First-principles data

## amorphous InGaZnO<sub>4</sub> with 6.9 OH/nm², band of the Mo-O stretch of O bonded to Ga and Mo (mixed with the Ga-O stretch of O bonded to Ga and Mo; bend of OH bonded to two Zn; one mode per cell) at the reacting site before the step O-MoO2Cl* + H2O → O-MoO2(OH)* + HCl (earlier: MoO2Cl2 binds at O-H and loses Cl as HCl), 1.2 nm² cell
DFT-PBEsol results
remark: not checked against measurements; one small patch, and a learned potential made the glass; rough, from few k-points
infrared intensity (per cell, summed over both in-plane directions): 770 km/mol

## amorphous Ga-Zn mixed oxide with a molar Ga-to-Zn ratio of 1:1, Zn atom (bonded to 4 O at 1.91 to 2.05 Å), defect-free, quenched sample 7
DFT (r2SCAN) results
remark: such values missed their lab check; a learned potential made the glass
quadrupole coupling C_Q of ⁶⁷Zn: 17.1 MHz
field-gradient asymmetry η: 0.04

## hafnon (HfSiO<sub>4</sub>), N<sub>O</sub>–Si<sub>Hf</sub>, charge +3
DFT (r2SCAN) results
remark: such values missed their lab check
initial-state O 1s binding-energy shift from the perfect crystal (one atom 2.9 Å from the defect's centre): 1.99 eV
initial-state O 1s binding-energy shift from the perfect crystal (one atom 3.3 Å from the defect's centre): 0.84 eV
initial-state O 1s binding-energy shift from the perfect crystal (mean over 2 atoms 3.7 Å from the defect's centre): 0.56 eV
initial-state O 1s binding-energy shift from the perfect crystal (one atom 3.8 Å from the defect's centre): 1.33 eV
initial-state O 1s binding-energy shift from the perfect crystal (one atom 5.4 Å from the defect's centre): 1.68 eV

## diffusion of the pair of substitutional Cl and a vacancy on Al sites along the Σ3 (112)[1-10] symmetric tilt grain boundary in CsCl-type IrAl
DFT (r2SCAN) results
remark: not checked against measurements
migration barrier (along [1-10]): 2.57 eV
migration barrier (along [11-1]): 3.46 eV
migration barrier in the easiest direction minus the bulk's: 0.10 eV
migration barrier in the easiest direction minus the bulk's, plus the segregation energy: -0.33 eV

## α-cristobalite SiO2(101) with 4.9 single silanols per nm², band of the O-H stretch of weakly hydrogen-bonded OH bonded to B (one mode per cell) at the reacting site before the step B-O-H* + Hf(NMe2)4 → B-O-Hf(NMe2)3* + HNMe2 (earlier: BCl3 binds at O-H and loses Cl as HCl, then H2O replaces the grafted group's Cl with OH, releasing HCl (twice)), 1.6 nm² cell
DFT-PBEsol results
mean length of the stretching bonds: 0.980 Å

## a-In–Ga–Zn–O with cation ratio In:Ga:Zn = 3:2:1, O vacancy holding one H (charge 0; as H on metal; the missing O was bonded to 1 In, 1 Ga and 2 Zn; nearest metals Zn at 1.9 Å, Ga at 1.9 Å, Zn at 2.4 Å, In at 2.4 Å and Ga at 2.6 Å)
HSE06 on r2SCAN geometries results
remark: not checked against measurements; a learned potential made the glass; this form is never the stable one in HSE06
standard deviation of the whole ESR pattern from In, Ga and H hyperfine splittings: 78.4 mT
standard deviation of the whole ESR pattern from In, Ga and H hyperfine splittings (without the nucleus that adds most): 5.2 mT
participation ratio of the spin (as a share of a cell of about 170 atoms): 0.034

## amorphous In-Ga-Zn oxide (In:Ga:Zn = 1:1:2), Zn atom (bonded to 4 O and 1 H; to 4 O without the defect; 1.85 Å from the defect) at an O vacancy holding two H (charge 0; as two H on metals; the missing O was bonded to 1 Ga and 2 Zn; nearest metals Ga at 1.9 Å, Zn at 1.9 Å, Zn at 2.1 Å, Zn at 3.1 Å and Ga at 3.3 Å)
DFT (r2SCAN) results
remark: such values missed their lab check; a learned potential made the glass
quadrupole coupling C_Q of ⁶⁷Zn: 12.1 MHz
field-gradient asymmetry η: 0.57

## AlN(10-10) with 1 ML of OH on Al and 1 ML of H on N (1 ML = one per top-layer atom of that element), Cl atom (bonded to Al; accepting an H bond from O) of intact adsorbed AlMe2Cl, coverage 1.08 per nm²
HSE06 ΔSCF on r2SCAN+rVV10 geometries results
remark: not checked against measurements; the surface is metastable, as it has a lower form
core-level Cl 2p3/2 binding-energy shift (relative to Cl bonded to Al in gaseous AlMe2Cl): -1.91 eV

## beta-Si<sub>3</sub>N<sub>4</sub>, B<sub>Si</sub>–O<sub>N</sub>, on the N site with 3 Si neighbours at a mean 1.74 Å, net spin 1 μB at charge -1 and 0 μB at charge -2, in a metastable form at charge -1
DD-r2SCAN results
remark: one charge is never the lowest (negative U); the pair isn't bound at some charges; such values missed their lab check
relaxation energy (charge -1, from the geometry of charge -2): 1.83 eV
Huang Rhys factor (charge -1, from the geometry of charge -2): 32
effective phonon energy (charge -1, along the -1/-2 configuration coordinate): 53 meV
relaxation energy (charge -2, from the geometry of charge -1): 1.78 eV
Huang Rhys factor (charge -2, from the geometry of charge -1): 26
effective phonon energy (charge -2, along the -1/-2 configuration coordinate): 64 meV

## a shorted capacitor of polar (Pca21) Hf0.5Zr0.5O2 (001) between O-ended IrO2(100) electrodes, 8 cation planes thick, ordered alloy, rutile IrO2 strained to fit the film, abrupt single-domain model, polarization counted from cubic fluorite, with 1/2 N added for each outermost cation at its top interface, polarized away from the top interface
PBEsol on r2SCAN+rVV10 geometries results
remark: not checked against measurements; an electrode reconstructed
out-of-plane electric field in the film (negative if it opposes the polarization): -7.2 MV/cm

## 16-formula-unit anatase TiO<sub>2</sub> cell containing 1 substitutional La_Ti and 1 interstitial Li_i, lowest arrangement found, stress-free, space group P1
DD-PBE0 on r2SCAN+rVV10 geometries results
remark: not checked against measurements
computed band gap: 3.53 eV

## Si–O bond cleavage in the silicon oxynitride cluster model Si(OH)<sub>3</sub>-OSi(NH<sub>2</sub>)<sub>3</sub> by OH⁻ in aqueous solution, 3 further explicit waters, etchant at 1 mol/L, associative path
r2SCAN-D4/SMD//B3LYP-D4 results
remark: this method missed its lab check; the change with temperature is unreliable
log10 of the Eyring rate per bond in s⁻¹ (80 °C, 1 mol/L of etchant): 3.7